DFT results

compound, space group, system, theory, result, measured
Ba2LuSi2O2S4F3, P4/mmm, "gap: HSE06, wavelength: 589, thickness: 500", "an independent-particle absorption spectrum (r2SCAN, shifted to HSE06's gap)", calculated energy of the absorption threshold above the fundamental gap 0.87 eV; RI at 589 nm 1.86; birefringence at 589 nm 0.019, -
Tl3TaSe4, I-43m, -, r2SCAN+rVV10, enthalpy of formation -0.68 eV per atom, -
CaV3O4, Cmmm, -, r2SCAN+U, enthalpy of formation -2.40 eV per atom, -
YAl3S6, R3, -, r2SCANh, magnetization M 0.00 μB per atom, -
ScInS2, R-3m, -, r2SCAN+rVV10, calculated min. direct gap 1.47 eV, -
Si, Pbam, -, r2SCAN+rVV10, calculated band gap E_g 0.95 eV, "Si (diamond structure, Fd-3m): band gap 1.12 eV"
UZr3C4, I4_132, -, DFT (r2SCAN), average volume per atom 13.7 Å3/atom, -
Ag2(BF4)F2, Pmc21, -, DFT (r2SCAN), mass density 4.25 g cm⁻³; energy above the convex hull of competing phases 38 meV atom⁻¹; energy of cohesion 4.00 eV per atom; electronic DOS g(E_F) 0.22 per eV per atom, -